DFT (PBEsol) run on Hf(0001) surface finished: E_d − E_F (outermost-layer Hf atoms) = 1.63 eV